First-principles data

Compound; Case; Functional; Remark; ΔEB(Zn 1s, initial state) with respect to the pristine-film Zn average [eV]; ΔEB(Zn 1s, initial state) with respect to the same site in the defect-free cell [eV]
amorphous InGaZnO4 of low density (5.53 g/cm³); "Zn atom (bonded to 4 O; 3.40 Å from the defect) at an O vacancy holding one H (charge -1; as H on metal; the missing O was bonded to 2 In, 1 Ga and 1 Zn; nearest metals Zn at 1.6 Å, In at 2.0 Å, In at 2.7 Å, Ga at 3.3 Å and Zn at 3.4 Å)"; r2SCAN; "not checked against measurements; a learned potential made the glass; metals trap two of the electrons, and in HSE06 such forms are almost never as stable as charge +1; includes a lasting rearrangement of the glass; without the cell's charged background, about 0.2 eV higher per unit of positive charge; with the core hole its sign may differ"; -0.18; 0.14